First-principles data

DFT-PBEsol run on CrTaAs2 in P-3m1 finished: polycrystalline transverse sound velocity = 2.778 km s⁻¹, Debye temperature ΘD from the average sound velocity = 361.5 K
DFT-PBEsol run on RhCu2Al in P4/mmm finished: polycrystalline transverse sound velocity = 3.055 km s⁻¹, Debye temperature ΘD from the average sound velocity = 439.5 K
DFT-PBEsol run on orthorhombic Cr₃Ru in Immm finished: polycrystalline transverse sound velocity = 3.765 km s⁻¹, Debye temperature ΘD from the average sound velocity = 550.4 K
DFT-PBEsol run on monoclinic HfZr₂N₄ in Cm finished: polycrystalline transverse sound velocity = 3.990 km s⁻¹, Debye temperature ΘD from the average sound velocity = 558.0 K